Relaxed structures from a DFT study of the reaction O-Ta(NMe2)4* + H2O → O-Ta(NMe2)3(OH)* + HNMe2 (co-reactant's ligand exchange; following O-H* + Ta(NMe2)5 → O-Ta(NMe2)4* + HNMe2; the grafted Ta is bonded to two O of the surface) on hydroxylated monoclinic ZrO2(001), with 7.5 bridging OH per nm²

They can include metastable forms, forms that only their symmetry keeps from distorting, and reference structures, such as a clean host or a free molecule. Many lattices were held, and may come from another functional. Learned potentials proposed many of the starting structures, and made any amorphous part.

A slab (8 C, 41 H, 4 N, 73 O, 1 Ta and 32 Zr atoms), relaxed in r2SCAN+rVV10 with the first 36 atoms held:
159
Lattice="10.2553 0 0 0 10.4642 0 0 0 30" pbc="T T F"
H 3.344 1.965 6.001
H 8.471 1.965 6.001
H 3.344 7.197 6
H 8.47 7.197 6.002
O 3.894 1.322 6.456
O 9.021 1.323 6.457
O 3.894 6.554 6.456
O 9.021 6.554 6.456
H 0.603 0.282 6.557
H 5.73 0.278 6.562
H 0.602 5.511 6.561
H 5.73 5.51 6.561
O 4.349 3.903 6.783
O 9.478 3.904 6.783
O 4.349 9.136 6.783
O 9.477 9.136 6.783
O 1.222 0.825 7.076
O 6.349 0.824 7.078
O 1.222 6.057 7.077
O 6.349 6.056 7.077
Zr 3.026 5.014 7.702
Zr 8.153 5.014 7.702
Zr 3.026 10.246 7.702
Zr 8.154 10.246 7.702
Zr 5.121 2.435 7.93
Zr 10.249 2.435 7.93
Zr 5.122 7.667 7.93
Zr 10.249 7.667 7.93
O 1.74 3.493 8.247
O 6.868 3.492 8.246
O 1.74 8.725 8.247
O 6.868 8.724 8.246
O 3.649 1.244 9.036
O 8.777 1.244 9.037
O 3.649 6.476 9.036
O 8.777 6.476 9.036
O 4.077 3.92 9.332
O 4.074 9.156 9.328
O 9.197 9.157 9.335
O 9.189 3.926 9.352
O 5.992 1.635 9.834
O 6.004 6.86 9.831
O 0.856 1.651 9.851
O 0.847 6.882 9.859
Zr 2.504 2.799 10.236
Zr 2.498 8.032 10.231
Zr 7.632 8.031 10.242
Zr 7.619 2.802 10.251
Zr 4.755 0.223 10.665
Zr 9.892 0.223 10.676
Zr 4.786 5.444 10.669
Zr 9.877 5.454 10.688
O 1.316 4.295 10.969
O 6.451 4.265 11.032
O 1.325 9.539 10.968
O 6.444 9.514 10.982
O 3.186 1.33 11.625
O 8.314 1.342 11.641
O 3.205 6.559 11.607
O 8.303 6.571 11.677
O 3.671 3.867 11.909
O 3.654 9.111 11.895
O 8.793 9.099 11.91
O 8.787 3.889 11.969
O 5.549 0.952 12.537
O 5.565 6.169 12.536
O 0.379 0.901 12.591
O 0.382 6.127 12.579
Zr 7.239 10.25 12.842
Zr 2.084 4.97 12.851
Zr 2.092 10.226 12.866
Zr 7.245 4.997 12.952
Zr 4.367 2.417 13.311
Zr 4.332 7.624 13.259
Zr 9.457 7.629 13.334
Zr 9.47 2.433 13.352
O 0.909 3.498 13.648
O 0.899 8.721 13.62
O 6.02 3.571 13.731
O 5.965 8.844 13.659
O 2.804 1.274 14.213
O 2.756 6.502 14.164
O 7.875 1.3 14.263
O 7.885 6.536 14.369
O 3.213 3.939 14.47
O 3.225 9.188 14.482
O 8.316 9.231 14.455
O 8.374 4.02 14.617
O 5.119 6.91 15.169
O 5.125 1.747 15.333
O 10.184 1.781 15.331
O 10.203 7.009 15.338
Zr 1.733 8.019 15.543
Zr 6.728 8.153 15.534
Zr 1.719 2.75 15.583
Zr 6.893 2.778 15.653
Zr 3.871 5.4 15.763
Zr 3.873 0.174 15.852
Zr 8.923 0.181 15.854
Zr 8.895 5.596 16.083
O 0.575 9.793 16.183
O 0.471 4.423 16.333
O 5.655 4.4 16.432
O 5.532 9.517 16.43
H 1.194 10.414 16.63
O 2.688 6.612 16.687
O 2.499 1.309 16.771
O 7.71 1.347 16.881
H 1.093 4.919 16.889
H 6.231 5.072 16.859
O 7.201 6.614 17.039
O 8.221 8.918 17.015
O 2.916 3.916 17.063
O 2.83 9.15 17.076
O 8.063 3.945 17.2
H 3.306 8.398 17.439
H 3.434 3.24 17.512
H 8.685 3.262 17.481
H 0.245 8.34 17.687
H 4.921 7.923 17.817
H 1.315 6.916 17.915
H 6.111 9.804 17.871
N 9.533 6.54 18.255
C 0.435 7.443 18.274
H 5.289 5.596 18.545
H 7.206 0.116 18.581
H 9.039 0.216 18.643
Ta 7.768 7.817 18.641
H 3.612 6.169 18.746
N 5.098 7.69 18.796
O 6.602 9.841 18.764
H 0.669 5.093 18.91
H 9.241 4.611 19.117
C 4.651 6.315 19.056
C 9.921 5.453 19.174
H 0.675 7.771 19.29
H 4.368 9.625 19.288
H 7.307 4.667 19.437
H 0.32 10.184 19.361
C 9.489 10.25 19.539
H 3.24 8.304 19.639
C 4.298 8.602 19.641
N 8.931 8.952 19.878
H 4.72 6.125 20.125
H 9.969 5.802 20.213
N 7.311 6.624 20.232
H 9.337 0.502 20.361
C 7.214 5.184 20.393
H 4.669 8.561 20.664
H 6.245 4.908 20.831
H 7.985 4.804 21.082
C 9.569 8.529 21.115
H 0.408 8.651 21.066
H 9.355 7.487 21.339
H 6.885 8.352 21.382
C 6.85 7.263 21.458
H 5.818 6.964 21.694
H 9.224 9.149 21.958
H 7.467 6.959 22.317

A slab (8 C, 41 H, 4 N, 73 O, 1 Ta and 32 Zr atoms), relaxed in r2SCAN+rVV10 with the first 36 atoms held:
159
Lattice="10.2553 0 0 0 10.4642 0 0 0 30" pbc="T T F"
H 3.344 1.965 6.001
H 8.471 1.965 6.001
H 3.344 7.197 6
H 8.47 7.197 6.002
O 3.894 1.322 6.456
O 9.021 1.323 6.457
O 3.894 6.554 6.456
O 9.021 6.554 6.456
H 0.603 0.282 6.557
H 5.73 0.278 6.562
H 0.602 5.511 6.561
H 5.73 5.51 6.561
O 4.349 3.903 6.783
O 9.478 3.904 6.783
O 4.349 9.136 6.783
O 9.477 9.136 6.783
O 1.222 0.825 7.076
O 6.349 0.824 7.078
O 1.222 6.057 7.077
O 6.349 6.056 7.077
Zr 3.026 5.014 7.702
Zr 8.153 5.014 7.702
Zr 3.026 10.246 7.702
Zr 8.154 10.246 7.702
Zr 5.121 2.435 7.93
Zr 10.249 2.435 7.93
Zr 5.122 7.667 7.93
Zr 10.249 7.667 7.93
O 1.74 3.493 8.247
O 6.868 3.492 8.246
O 1.74 8.725 8.247
O 6.868 8.724 8.246
O 3.649 1.244 9.036
O 8.777 1.244 9.037
O 3.649 6.476 9.036
O 8.777 6.476 9.036
O 4.078 3.922 9.332
O 4.073 9.155 9.331
O 9.197 9.157 9.333
O 9.188 3.925 9.352
O 5.993 1.632 9.834
O 0.857 1.65 9.849
O 6.006 6.857 9.828
O 0.849 6.88 9.858
Zr 2.503 2.799 10.234
Zr 2.498 8.03 10.233
Zr 7.634 8.029 10.242
Zr 7.617 2.801 10.25
Zr 4.753 0.223 10.667
Zr 9.891 0.222 10.674
Zr 4.786 5.448 10.671
Zr 9.877 5.451 10.686
O 1.317 4.292 10.969
O 6.448 4.265 11.034
O 1.324 9.537 10.968
O 6.434 9.501 10.992
O 3.184 1.332 11.625
O 8.31 1.339 11.64
O 3.206 6.56 11.613
O 8.306 6.568 11.678
O 3.672 3.87 11.907
O 3.654 9.112 11.902
O 8.795 9.097 11.899
O 8.783 3.885 11.967
O 5.546 0.954 12.535
O 5.572 6.184 12.536
O 0.377 0.9 12.588
O 0.391 6.128 12.568
Zr 2.086 4.974 12.849
Zr 7.236 10.247 12.84
Zr 7.245 4.993 12.949
Zr 2.086 10.222 12.865
Zr 4.363 2.42 13.308
Zr 4.335 7.632 13.272
Zr 9.477 7.631 13.326
Zr 9.457 2.422 13.357
O 0.889 3.51 13.644
O 0.912 8.713 13.619
O 6.01 3.574 13.722
O 5.954 8.87 13.7
O 2.782 1.28 14.21
O 2.758 6.505 14.174
O 7.859 1.29 14.261
O 7.889 6.545 14.374
O 8.335 9.226 14.425
O 3.2 3.942 14.462
O 3.222 9.198 14.497
O 8.364 4.021 14.613
O 5.133 6.911 15.166
O 5.104 1.751 15.33
O 10.161 1.782 15.328
O 10.22 6.993 15.321
Zr 6.801 8.089 15.502
Zr 1.678 2.776 15.566
Zr 1.737 8.02 15.57
Zr 6.889 2.779 15.652
Zr 3.805 0.231 15.845
Zr 3.874 5.403 15.758
Zr 8.886 0.156 15.875
Zr 8.905 5.596 16.112
O 0.566 9.802 16.163
O 0.463 4.418 16.344
O 5.649 4.4 16.419
O 5.529 9.54 16.454
H 1.16 10.416 16.643
O 2.768 6.661 16.71
O 2.468 1.348 16.77
H 6.224 5.08 16.842
O 7.678 1.349 16.866
O 8.17 8.881 16.949
O 2.888 3.937 17.05
H 1.07 4.848 16.967
O 7.18 6.579 17.037
O 2.823 9.205 17.087
O 8.059 3.935 17.201
H 5.897 9.666 17.379
H 8.661 3.238 17.489
H 3.388 3.26 17.517
H 3.355 8.499 17.46
H 0.132 8.351 17.616
H 1.289 6.976 17.805
H 4.787 7.482 17.825
N 9.537 6.512 18.213
C 0.393 7.465 18.186
H 8.811 0.183 18.706
H 5.309 5.241 18.658
Ta 7.649 7.761 18.702
N 5.018 7.336 18.809
H 0.776 5.158 18.873
H 3.609 5.742 18.85
O 6.54 9.434 18.876
H 7.042 10.253 18.95
H 9.383 4.563 19.075
C 10.002 5.453 19.126
C 4.643 5.955 19.142
H 0.665 7.804 19.19
H 4.319 9.271 19.311
H 0.177 10.239 19.29
H 7.444 4.586 19.5
H 3.119 7.97 19.544
C 9.358 10.216 19.549
C 4.182 8.239 19.621
N 8.915 8.875 19.873
H 4.732 5.824 20.22
H 10.03 5.799 20.166
N 7.337 6.544 20.277
H 9.226 0.43 20.409
C 7.349 5.104 20.455
H 4.486 8.151 20.664
H 6.415 4.77 20.928
H 0.467 8.59 20.957
H 8.167 4.786 21.118
C 9.632 8.45 21.057
H 9.447 7.402 21.282
H 6.842 8.265 21.406
C 6.878 7.178 21.508
H 5.876 6.818 21.784
H 9.326 9.053 21.929
H 7.546 6.934 22.348

A slab (8 C, 41 H, 4 N, 73 O, 1 Ta and 32 Zr atoms), relaxed in r2SCAN+rVV10 with the first 36 atoms held:
159
Lattice="10.2553 0 0 0 10.4642 0 0 0 30" pbc="T T F"
H 3.344 1.965 6.001
H 8.471 1.965 6.001
H 3.344 7.197 6
H 8.47 7.197 6.002
O 3.894 1.322 6.456
O 9.021 1.323 6.457
O 3.894 6.554 6.456
O 9.021 6.554 6.456
H 0.603 0.282 6.557
H 5.73 0.278 6.562
H 0.602 5.511 6.561
H 5.73 5.51 6.561
O 4.349 3.903 6.783
O 9.478 3.904 6.783
O 4.349 9.136 6.783
O 9.477 9.136 6.783
O 1.222 0.825 7.076
O 6.349 0.824 7.078
O 1.222 6.057 7.077
O 6.349 6.056 7.077
Zr 3.026 5.014 7.702
Zr 8.153 5.014 7.702
Zr 3.026 10.246 7.702
Zr 8.154 10.246 7.702
Zr 5.121 2.435 7.93
Zr 10.249 2.435 7.93
Zr 5.122 7.667 7.93
Zr 10.249 7.667 7.93
O 1.74 3.493 8.247
O 6.868 3.492 8.246
O 1.74 8.725 8.247
O 6.868 8.724 8.246
O 3.649 1.244 9.036
O 8.777 1.244 9.037
O 3.649 6.476 9.036
O 8.777 6.476 9.036
O 4.076 3.924 9.327
O 9.199 3.927 9.338
O 4.074 9.157 9.329
O 9.198 9.157 9.344
O 0.854 1.646 9.857
O 5.983 1.652 9.855
O 0.851 6.881 9.855
O 5.987 6.885 9.853
Zr 2.502 2.799 10.231
Zr 7.629 2.803 10.247
Zr 2.501 8.028 10.233
Zr 7.63 8.033 10.246
Zr 4.766 0.216 10.667
Zr 9.888 0.218 10.686
Zr 4.776 5.444 10.671
Zr 9.882 5.453 10.679
O 1.318 4.3 10.967
O 6.472 4.306 10.983
O 1.324 9.524 10.984
O 6.459 9.527 10.981
O 3.191 1.332 11.624
O 8.312 1.333 11.643
O 3.195 6.563 11.613
O 8.305 6.57 11.662
O 3.665 3.874 11.883
O 8.797 3.872 11.926
O 3.668 9.101 11.897
O 8.793 9.1 11.943
O 0.389 0.892 12.592
O 5.521 0.887 12.572
O 0.377 6.13 12.587
O 5.521 6.116 12.586
Zr 2.087 4.985 12.848
Zr 7.26 5.013 12.901
Zr 2.105 10.217 12.868
Zr 7.218 10.206 12.887
Zr 4.358 2.424 13.276
Zr 9.456 2.405 13.32
Zr 4.348 7.646 13.278
Zr 9.462 7.639 13.349
O 0.894 3.486 13.634
O 6.068 3.52 13.624
O 6.063 8.694 13.639
O 0.91 8.739 13.66
O 2.772 1.305 14.212
O 7.879 1.268 14.25
O 2.772 6.526 14.174
O 7.899 6.527 14.334
O 3.211 3.974 14.431
O 8.394 4.007 14.529
O 3.249 9.241 14.478
O 8.344 9.204 14.544
O 5.05 1.858 15.255
O 5.035 7.004 15.318
O 10.221 7.019 15.342
O 10.121 1.767 15.367
Zr 6.877 2.79 15.54
Zr 1.685 2.746 15.558
Zr 1.765 8.019 15.564
Zr 6.752 8.035 15.656
Zr 3.83 5.389 15.789
Zr 8.909 0.138 15.909
Zr 3.805 0.305 15.862
Zr 9.015 5.488 15.983
O 5.715 9.822 16.108
O 0.584 4.423 16.311
O 5.699 4.431 16.326
O 0.553 9.707 16.337
H 6.34 0.026 16.496
H 1.179 10.421 16.646
O 2.272 1.222 16.743
H 1.206 5.058 16.731
H 6.308 5.094 16.722
O 2.463 6.457 16.676
O 7.451 1.238 16.807
O 7.436 6.437 16.901
O 3.028 3.791 17.005
O 3.072 9.077 17.026
O 8.131 3.802 17.073
O 8.126 8.949 17.136
H 3.799 8.458 17.184
H 3.627 3.141 17.396
H 8.728 3.111 17.379
O 4.754 1.422 17.869
H 5.734 1.379 17.853
H 0.253 8.229 18.003
H 5.251 5.897 18.23
H 1.42 6.921 18.244
N 9.657 6.275 18.297
N 5.871 7.915 18.317
H 3.922 7.061 18.418
C 0.446 7.301 18.551
Ta 7.954 7.563 18.603
H 8.047 0.271 18.743
H 4.467 1.015 18.695
C 4.962 6.845 18.695
H 6.16 9.935 18.814
H 0.816 4.839 18.927
H 4.464 9.387 18.893
H 9.393 4.284 18.998
H 7.356 4.7 19.088
C 5.509 9.103 19.086
C 10.041 5.143 19.151
H 9.749 0.234 19.255
C 8.714 10.437 19.548
H 0.519 7.534 19.618
H 4.966 6.668 19.78
N 8.605 9.024 19.854
C 7.163 5.052 20.105
H 9.993 5.425 20.213
H 5.605 8.938 20.171
H 6.111 4.828 20.336
N 7.425 6.48 20.251
H 8.478 0.581 20.434
H 7.781 4.458 20.796
H 0.138 9.142 20.969
C 9.359 8.779 21.076
H 9.394 7.718 21.323
C 6.97 6.911 21.557
H 5.925 6.617 21.738
H 7.04 7.993 21.663
H 8.918 9.321 21.925
H 7.569 6.445 22.358

A slab (8 C, 41 H, 4 N, 73 O, 1 Ta and 32 Zr atoms), relaxed in r2SCAN+rVV10 with the first 36 atoms held:
159
Lattice="10.2553 0 0 0 10.4642 0 0 0 30" pbc="T T F"
H 3.344 1.965 6.001
H 8.471 1.965 6.001
H 3.344 7.197 6
H 8.47 7.197 6.002
O 3.894 1.322 6.456
O 9.021 1.323 6.457
O 3.894 6.554 6.456
O 9.021 6.554 6.456
H 0.603 0.282 6.557
H 5.73 0.278 6.562
H 0.602 5.511 6.561
H 5.73 5.51 6.561
O 4.349 3.903 6.783
O 9.478 3.904 6.783
O 4.349 9.136 6.783
O 9.477 9.136 6.783
O 1.222 0.825 7.076
O 6.349 0.824 7.078
O 1.222 6.057 7.077
O 6.349 6.056 7.077
Zr 3.026 5.014 7.702
Zr 8.153 5.014 7.702
Zr 3.026 10.246 7.702
Zr 8.154 10.246 7.702
Zr 5.121 2.435 7.93
Zr 10.249 2.435 7.93
Zr 5.122 7.667 7.93
Zr 10.249 7.667 7.93
O 1.74 3.493 8.247
O 6.868 3.492 8.246
O 1.74 8.725 8.247
O 6.868 8.724 8.246
O 3.649 1.244 9.036
O 8.777 1.244 9.037
O 3.649 6.476 9.036
O 8.777 6.476 9.036
O 4.076 3.924 9.327
O 9.198 3.927 9.339
O 4.073 9.157 9.329
O 9.197 9.157 9.344
O 0.854 1.646 9.856
O 5.983 1.652 9.855
O 0.85 6.88 9.855
O 5.987 6.885 9.853
Zr 2.501 2.799 10.231
Zr 7.629 2.803 10.247
Zr 2.5 8.028 10.232
Zr 7.63 8.033 10.247
Zr 4.766 0.216 10.667
Zr 9.888 0.219 10.686
Zr 4.775 5.443 10.671
Zr 9.881 5.452 10.679
O 1.317 4.299 10.968
O 6.471 4.305 10.983
O 1.323 9.524 10.985
O 6.459 9.526 10.981
O 3.191 1.331 11.624
O 8.311 1.334 11.643
O 3.195 6.562 11.612
O 8.305 6.57 11.663
O 3.664 3.873 11.883
O 8.796 3.873 11.928
O 3.668 9.101 11.897
O 8.793 9.1 11.944
O 0.389 0.892 12.592
O 5.52 0.887 12.572
O 0.377 6.13 12.587
O 5.521 6.117 12.586
Zr 2.086 4.985 12.847
Zr 7.259 5.013 12.902
Zr 2.104 10.217 12.868
Zr 7.218 10.206 12.888
Zr 4.358 2.424 13.276
Zr 9.456 2.405 13.32
Zr 4.347 7.646 13.278
Zr 9.461 7.639 13.35
O 0.893 3.487 13.636
O 6.067 3.52 13.625
O 6.062 8.693 13.639
O 0.908 8.739 13.661
O 2.772 1.305 14.212
O 7.879 1.268 14.25
O 2.772 6.525 14.173
O 7.897 6.526 14.335
O 3.21 3.973 14.431
O 8.393 4.006 14.533
O 3.248 9.24 14.478
O 8.344 9.204 14.545
O 5.05 1.857 15.256
O 5.034 7.004 15.319
O 10.218 7.017 15.343
O 10.122 1.764 15.366
Zr 6.876 2.788 15.542
Zr 1.685 2.745 15.558
Zr 1.764 8.017 15.564
Zr 6.751 8.033 15.655
Zr 3.829 5.388 15.789
Zr 8.911 0.137 15.91
Zr 3.806 0.303 15.862
Zr 9.012 5.486 15.987
O 5.716 9.821 16.108
O 0.581 4.42 16.314
O 5.697 4.43 16.327
O 0.553 9.704 16.338
H 6.34 0.024 16.498
H 1.18 10.418 16.648
O 2.273 1.221 16.742
H 1.204 5.056 16.731
H 6.306 5.093 16.724
O 2.46 6.454 16.675
O 7.454 1.238 16.807
O 7.434 6.437 16.904
O 3.027 3.79 17.005
O 3.073 9.074 17.025
O 8.126 3.802 17.079
O 8.126 8.947 17.137
H 3.801 8.454 17.181
H 3.628 3.138 17.391
H 8.724 3.112 17.385
O 4.757 1.423 17.871
H 5.737 1.378 17.862
H 0.265 8.215 17.998
H 5.249 5.897 18.232
N 9.65 6.271 18.302
H 1.419 6.898 18.252
N 5.869 7.916 18.316
H 3.919 7.062 18.416
C 0.448 7.289 18.553
Ta 7.95 7.567 18.604
H 8.071 0.278 18.734
H 4.464 1.026 18.7
C 4.959 6.846 18.695
H 6.168 9.932 18.831
H 0.796 4.823 18.932
H 4.466 9.396 18.884
H 9.368 4.287 19.013
H 7.342 4.719 19.119
C 5.506 9.103 19.088
H 9.781 0.216 19.22
C 10.026 5.139 19.16
C 8.746 10.439 19.53
H 0.519 7.53 19.618
H 4.961 6.672 19.78
N 8.616 9.03 19.849
C 7.153 5.079 20.134
H 9.986 5.426 20.221
H 5.587 8.929 20.172
N 7.421 6.507 20.267
H 8.533 0.594 20.415
H 6.102 4.859 20.369
H 7.772 4.487 20.827
H 0.149 9.14 20.965
C 9.367 8.787 21.073
H 9.392 7.727 21.328
C 6.964 6.954 21.567
H 5.914 6.672 21.745
H 7.043 8.036 21.663
H 8.93 9.339 21.919
H 7.553 6.489 22.376

A slab (8 C, 41 H, 4 N, 73 O, 1 Ta and 32 Zr atoms), relaxed in r2SCAN+rVV10 with the first 36 atoms held:
159
Lattice="10.2553 0 0 0 10.4642 0 0 0 30" pbc="T T F"
H 3.344 1.965 6.001
H 8.471 1.965 6.001
H 3.344 7.197 6
H 8.47 7.197 6.002
O 3.894 1.322 6.456
O 9.021 1.323 6.457
O 3.894 6.554 6.456
O 9.021 6.554 6.456
H 0.603 0.282 6.557
H 5.73 0.278 6.562
H 0.602 5.511 6.561
H 5.73 5.51 6.561
O 4.349 3.903 6.783
O 9.478 3.904 6.783
O 4.349 9.136 6.783
O 9.477 9.136 6.783
O 1.222 0.825 7.076
O 6.349 0.824 7.078
O 1.222 6.057 7.077
O 6.349 6.056 7.077
Zr 3.026 5.014 7.702
Zr 8.153 5.014 7.702
Zr 3.026 10.246 7.702
Zr 8.154 10.246 7.702
Zr 5.121 2.435 7.93
Zr 10.249 2.435 7.93
Zr 5.122 7.667 7.93
Zr 10.249 7.667 7.93
O 1.74 3.493 8.247
O 6.868 3.492 8.246
O 1.74 8.725 8.247
O 6.868 8.724 8.246
O 3.649 1.244 9.036
O 8.777 1.244 9.037
O 3.649 6.476 9.036
O 8.777 6.476 9.036
O 4.077 3.924 9.326
O 9.198 3.927 9.338
O 4.073 9.158 9.329
O 9.197 9.157 9.343
O 0.854 1.647 9.856
O 5.982 1.651 9.857
O 0.849 6.881 9.854
O 5.987 6.884 9.853
Zr 2.502 2.798 10.23
Zr 7.628 2.804 10.247
Zr 2.5 8.028 10.232
Zr 7.63 8.033 10.247
Zr 4.764 0.217 10.67
Zr 9.888 0.218 10.684
Zr 4.777 5.443 10.671
Zr 9.88 5.453 10.678
O 1.32 4.302 10.962
O 6.47 4.304 10.986
O 1.324 9.525 10.982
O 6.454 9.523 10.985
O 3.19 1.332 11.625
O 8.311 1.334 11.641
O 3.197 6.562 11.61
O 8.303 6.57 11.663
O 3.667 3.87 11.883
O 8.795 3.874 11.927
O 3.667 9.102 11.896
O 8.791 9.099 11.94
O 0.389 0.893 12.588
O 5.517 0.886 12.582
O 0.379 6.131 12.583
O 5.521 6.117 12.591
Zr 2.09 4.988 12.84
Zr 7.258 5.008 12.908
Zr 2.104 10.219 12.866
Zr 7.218 10.206 12.889
Zr 4.359 2.427 13.284
Zr 9.454 2.404 13.316
Zr 9.456 7.636 13.348
Zr 4.354 7.654 13.277
O 0.896 3.488 13.624
O 6.069 3.511 13.631
O 0.906 8.74 13.657
O 6.055 8.708 13.655
O 2.777 1.302 14.215
O 7.877 1.266 14.244
O 2.775 6.533 14.168
O 7.896 6.522 14.333
O 3.212 3.98 14.427
O 8.395 4 14.535
O 3.248 9.241 14.475
O 8.341 9.198 14.539
O 10.132 1.766 15.345
O 5.032 1.874 15.301
O 5.034 7.017 15.322
O 10.219 7.013 15.335
Zr 1.679 2.751 15.543
Zr 6.886 2.772 15.557
Zr 1.757 8.018 15.555
Zr 6.756 8.043 15.672
Zr 3.827 5.414 15.773
Zr 8.917 0.134 15.902
Zr 3.804 0.287 15.869
Zr 9.017 5.483 15.987
O 5.72 9.841 16.142
O 0.598 4.421 16.318
O 5.689 4.418 16.333
O 0.559 9.706 16.329
H 6.321 0.034 16.578
H 1.182 10.418 16.65
O 2.261 1.23 16.74
H 1.221 5.085 16.698
H 6.302 5.081 16.723
O 2.438 6.437 16.67
O 7.511 1.253 16.802
O 7.443 6.434 16.896
O 3.073 3.788 17.002
O 3.047 9.06 17.016
H 3.825 3.187 17.082
O 8.129 3.808 17.084
O 8.135 8.945 17.131
H 3.77 8.455 17.232
H 8.706 3.105 17.401
O 4.487 1.212 18.017
H 0.233 8.244 18.006
H 5.294 5.851 18.226
H 1.417 6.95 18.24
H 3.692 1.666 18.33
H 5.284 1.677 18.297
N 9.662 6.276 18.292
N 5.883 7.881 18.315
H 3.946 6.998 18.394
C 0.438 7.316 18.55
Ta 7.958 7.563 18.611
C 4.987 6.796 18.683
H 7.973 0.264 18.754
H 6.105 9.918 18.806
H 0.842 4.861 18.918
H 4.449 9.329 18.913
H 9.43 4.28 18.99
H 7.398 4.688 19.114
C 10.063 5.149 19.144
C 5.495 9.062 19.09
H 9.674 0.282 19.265
H 0.51 7.544 19.618
C 8.648 10.45 19.558
H 4.98 6.625 19.769
N 8.587 9.033 19.86
C 7.21 5.043 20.13
H 10.013 5.429 20.207
H 5.614 8.897 20.172
N 7.452 6.476 20.264
H 8.392 0.582 20.447
H 6.163 4.806 20.374
H 7.841 4.462 20.82
H 0.135 9.183 20.947
C 9.363 8.803 21.07
H 9.419 7.744 21.319
C 7 6.909 21.571
H 7.059 7.992 21.669
H 5.959 6.607 21.759
H 8.925 9.34 21.924
H 7.608 6.453 22.371

A slab (8 C, 41 H, 4 N, 73 O, 1 Ta and 32 Zr atoms), relaxed in r2SCAN+rVV10 with the first 36 atoms held:
159
Lattice="10.2553 0 0 0 10.4642 0 0 0 30" pbc="T T F"
H 3.344 1.965 6.001
H 8.471 1.965 6.001
H 3.344 7.197 6
H 8.47 7.197 6.002
O 3.894 1.322 6.456
O 9.021 1.323 6.457
O 3.894 6.554 6.456
O 9.021 6.554 6.456
H 0.603 0.282 6.557
H 5.73 0.278 6.562
H 0.602 5.511 6.561
H 5.73 5.51 6.561
O 4.349 3.903 6.783
O 9.478 3.904 6.783
O 4.349 9.136 6.783
O 9.477 9.136 6.783
O 1.222 0.825 7.076
O 6.349 0.824 7.078
O 1.222 6.057 7.077
O 6.349 6.056 7.077
Zr 3.026 5.014 7.702
Zr 8.153 5.014 7.702
Zr 3.026 10.246 7.702
Zr 8.154 10.246 7.702
Zr 5.121 2.435 7.93
Zr 10.249 2.435 7.93
Zr 5.122 7.667 7.93
Zr 10.249 7.667 7.93
O 1.74 3.493 8.247
O 6.868 3.492 8.246
O 1.74 8.725 8.247
O 6.868 8.724 8.246
O 3.649 1.244 9.036
O 8.777 1.244 9.037
O 3.649 6.476 9.036
O 8.777 6.476 9.036
O 4.076 3.924 9.327
O 9.198 3.927 9.338
O 4.074 9.157 9.329
O 9.197 9.157 9.344
O 0.854 1.646 9.857
O 5.983 1.653 9.856
O 0.85 6.88 9.855
O 5.987 6.885 9.854
Zr 2.501 2.799 10.231
Zr 7.629 2.803 10.247
Zr 2.5 8.028 10.233
Zr 7.629 8.033 10.247
Zr 4.766 0.216 10.667
Zr 9.887 0.218 10.687
Zr 4.775 5.443 10.671
Zr 9.881 5.453 10.679
O 1.317 4.299 10.968
O 6.472 4.307 10.983
O 1.323 9.524 10.985
O 6.458 9.527 10.982
O 3.19 1.332 11.625
O 8.311 1.334 11.644
O 3.194 6.562 11.612
O 8.304 6.571 11.662
O 3.664 3.873 11.884
O 8.796 3.872 11.927
O 3.667 9.101 11.896
O 8.792 9.101 11.944
O 0.387 0.891 12.594
O 5.519 0.885 12.574
O 0.376 6.13 12.587
O 5.519 6.115 12.587
Zr 2.086 4.985 12.848
Zr 7.258 5.013 12.902
Zr 2.104 10.217 12.868
Zr 7.216 10.205 12.89
Zr 4.357 2.424 13.276
Zr 9.455 2.405 13.32
Zr 4.347 7.647 13.277
Zr 9.46 7.639 13.35
O 0.892 3.487 13.637
O 6.068 3.518 13.623
O 6.063 8.691 13.639
O 0.907 8.74 13.661
O 2.771 1.305 14.213
O 2.772 6.526 14.173
O 7.879 1.268 14.25
O 7.896 6.526 14.334
O 3.21 3.974 14.431
O 8.394 4.006 14.532
O 3.248 9.241 14.477
O 8.344 9.204 14.545
O 5.048 1.86 15.257
O 5.032 7.005 15.321
O 10.218 7.018 15.341
O 10.121 1.766 15.37
Zr 6.876 2.789 15.541
Zr 1.685 2.745 15.56
Zr 1.763 8.019 15.562
Zr 6.749 8.034 15.66
Zr 3.828 5.388 15.789
Zr 8.91 0.137 15.91
Zr 3.805 0.305 15.862
Zr 9.015 5.485 15.983
O 5.717 9.826 16.102
O 0.584 4.423 16.314
O 5.699 4.433 16.322
O 0.554 9.706 16.337
H 6.34 0.03 16.492
H 1.18 10.42 16.647
O 2.274 1.222 16.744
H 1.207 5.064 16.725
H 6.31 5.096 16.717
O 2.455 6.453 16.673
O 7.45 1.238 16.806
O 7.441 6.437 16.903
O 3.03 3.791 17.006
O 3.073 9.073 17.024
O 8.128 3.803 17.079
O 8.131 8.951 17.138
H 3.801 8.454 17.175
H 3.632 3.138 17.39
H 8.73 3.114 17.379
O 4.762 1.427 17.874
H 5.742 1.383 17.857
H 0.273 8.222 18.01
H 5.269 5.893 18.212
N 9.656 6.277 18.306
H 1.426 6.902 18.256
N 5.877 7.916 18.294
H 3.931 7.05 18.384
C 0.455 7.292 18.56
Ta 7.96 7.572 18.602
H 8.043 0.28 18.732
H 4.476 1.033 18.706
C 4.97 6.841 18.669
H 6.163 9.932 18.818
H 0.799 4.821 18.926
H 4.465 9.386 18.875
H 9.369 4.292 19.012
H 7.352 4.736 19.127
C 5.508 9.098 19.072
H 9.748 0.255 19.235
C 10.03 5.141 19.158
C 8.716 10.453 19.535
H 0.526 7.528 19.627
H 4.966 6.671 19.755
N 8.613 9.041 19.848
C 7.16 5.099 20.141
H 9.997 5.426 20.221
H 5.595 8.918 20.155
N 7.424 6.528 20.27
H 8.481 0.601 20.419
H 6.108 4.876 20.374
H 7.778 4.512 20.837
H 0.154 9.164 20.951
C 9.374 8.805 21.067
H 9.407 7.746 21.323
C 6.965 6.981 21.568
H 5.913 6.706 21.741
H 7.052 8.062 21.661
H 8.941 9.357 21.914
H 7.548 6.514 22.38
